Q: What does r²SCAN give for Y2AgBiO6 in R3?
A: The 15 component of the elastic stiffness tensor in Voigt notation is 2.6 GPa.

Task: estimate the r²SCAN result for rhombohedral Sr₆CdSnB₆O₁₈ in R-3, no. 148 (at 600 K).
Answer: a-axis κph within one 100 nm crystallite 1.0 W/(m·K), intragranular κ_lat along the b axis (grain size 100 nm) 1.0 W/(m·K) and lattice thermal conductivity along the c axis within a single 100 nm grain 1.3 W/(m·K)